Simulation summary

Compound, Symmetry, System, Functional, Remark, Result
a-In–Ga–Zn–O with cation ratio In:Ga:Zn = 5:1:3, -, "O atom (bonded to 3 In and 1 Zn at 2.09 to 2.38 Å), quenched structure 3, no defects", r²SCAN, such values missed their lab check; a learned potential made the glass, electric quadrupole coupling constant C_Q of the O-17 nucleus -1.06 MHz; asymmetry ηQ of the quadrupole coupling tensor 0.80
monoclinic hafnium(IV) oxide, P2₁/c, "gold substituting for hafnium, charge 0, spin 1/2, about C1 symmetry, nucleus: Au with 4 O at 1.94 to 2.01 Å, part of the defect, 3.01 Å from the atom with the most spin", r2SCAN on HSE06 geometries, this charge is never the stable one, ∫(ρ↑ − ρ↓) dV over the atom's Voronoi cell 0.015 electrons
"methylated amorphous SiO2 (a model of SiOCH), with 2.8 Si-CH3 and 1.4 OH per nm², carrying the product of O-H* + Ru(tmm)(CO)3 → O-Ru(CO)3(tmm·H)*", -, "H2 adsorbed, 1.45 nm² cell, gas at 10 Pa", transition-state theory on optB88-vdW//r2SCAN+rVV10, not checked against measurements; one patch of a glass that a learned potential made; the precursor's own reaction is doubtful; the slab may have a lower form, "log10(equilibrium coverage) of the molecularly adsorbed species at 250 °C, as a fraction of sites and with reactions neglected -7.4"
gas-phase reaction B(OiPr)3 + NH3 → B(NH2)(OiPr)2 + iPrOH, -, -, transition-state theory on ωB97M-V//PBE0-D3(BJ), not checked against measurements; the barrier from the reactants' complex may be much higher, log10 of the pseudo-first-order rate constant in s⁻¹ at 100 Pa of co-reactant and 200 °C -10.1; log10 of the pseudo-first-order rate constant in s⁻¹ at 100 Pa of co-reactant and 300 °C -7.9; log10 of the pseudo-first-order rate constant in s⁻¹ at 100 Pa of co-reactant and 400 °C -6.4